Within r2SCAN, La3Pd2Ag4 (No. 12) is found to have a states at the Fermi level of 0.63 per eV per atom.